First-principles data

HSE06 on r2SCAN geometries predicts that an O atom (bonded to 1 In and 2 Ga; 2.93 Å from the defect) at interstitial H (charge -1; as H on metal; nearest metals Ga at 1.6 Å, Ga at 2.2 Å, In at 2.2 Å, Ga at 2.8 Å and Zn at 3.0 Å) in amorphous InGaZnO4 generated with a cooling rate of 270 K/ps (remark: such values missed their lab check; a learned potential made the glass; usually not the lowest form at this charge) has a ¹⁷O quadrupole coupling constant (C_Q) of 5.42 MHz.